Within DFT-PBEsol, RbMgBi (P4/nmm, No. 129) is found to have an energy of formation of -0.49 eV per atom.

Cs2AgI (P4/mmm, No. 123) was studied in hybrid DFT (HSE06), where its energy of formation equals -0.81 eV per atom.

MoTa2VC3 (R3m, No. 160) was studied in vdW-DF-cx (remark: doubtful: it includes the strain energy of another functional's geometry), where its energy of formation equals -0.52 eV per atom.

Zr3STe5 (P3m1, No. 156) was studied in PET-OMAD-S (machine-learned potential) (remark: doubtful: it includes the strain energy of another functional's geometry), where its energy of formation equals -0.99 eV per atom.

Ga4Sn3GeSe4 (Cm, No. 8) was studied in SevenNet-l3i5 (machine-learned potential) (remark: doubtful: it includes the strain energy of another functional's geometry), where its energy of formation equals -0.31 eV per atom.

Within SCAN, InGaAlPTe3 (Cm) (remark: doubtful: it includes the strain energy of another functional's geometry) is found to have an energy of formation of -0.40 eV per atom.

VIrNi (P6_3/mmc, No. 194) was studied in RPA@r²SCAN, where its energy of formation equals -0.34 eV per atom.

Within DFT (r2SCAN), Cu2NbAs2 (P-3m1, No. 164) is found to have an energy of formation of -0.16 eV per atom.

Within DFT-PBEsol, K2GeClBr3 (Immm, No. 71) is found to have an energy of formation of -1.40 eV per atom.

IrCu2 (C2/m) was studied in MS1, where its energy of formation equals 0.20 eV per atom.

Within DFT (LDA), Cd5Se4Te (R3m, No. 160) (remark: doubtful: it includes the strain energy of another functional's geometry) is found to have an energy of formation of -0.47 eV per atom.

Within hybrid DFT (HSE06), Ir2InCd (P4/mmm) is found to have an energy of formation of -0.04 eV per atom.

Hf10PbSi (C2/m, No. 12) was studied in DFT (LDA) (remark: doubtful: it includes the strain energy of another functional's geometry), where its energy of formation equals -0.10 eV per atom.

Ba2Te2SeS3 (Fmm2) was studied in RPA@r²SCAN, where its energy of formation equals -1.23 eV per atom.

ScInAl2N4 (C2/m, No. 12) was studied in hybrid DFT (HSE06), where its energy of formation equals -1.00 eV per atom.

In2SnSb (R3m, No. 160) was studied in hybrid DFT (HSE06) (remark: doubtful: it includes the strain energy of another functional's geometry), where its energy of formation equals 0.09 eV per atom.

Within DFT (r2SCAN), Y2CuZnAs2O2 (P-4m2, No. 115) is found to have an energy of formation of -1.99 eV per atom.

Within DFT-PBEsol, Li2SrGeS4 (I-42m, No. 121) is found to have an energy of formation of -1.29 eV per atom.

Within SCAN+rVV10, GaAl3AsSb3 (P3m1, No. 156) is found to have an energy of formation of -0.19 eV per atom.

Within WC, CaTi2Ir2 (I4/mmm, No. 139) (remark: doubtful: it includes the strain energy of another functional's geometry) is found to have an energy of formation of -0.67 eV per atom.

Li2SiTeO6 (R3, No. 146) was studied in DFT (r2SCAN), where its energy of formation equals -2.05 eV per atom.

W2Nb2SSe7 (P3m1) was studied in DFT (LDA) (remark: doubtful: it includes the strain energy of another functional's geometry), where its energy of formation equals -0.75 eV per atom.

AgSbF6 (R-3, No. 148) was studied in DFT-PBEsol, where its energy of formation equals -1.98 eV per atom.

HfZrCo4 (F-43m, No. 216) was studied in vdW-DF, where its energy of formation equals -0.34 eV per atom.